formula & symmetry & case & theory & total magnetic moment per atom [μB per atom] \\
\hline
RuNbO$_{4}$ & Cmmm & [001], [010] shear strain component = +1.5% & AM05 & 0.14 \\
α-iron(III) fluoride & - & - & PBEsol+U & 0.00 \\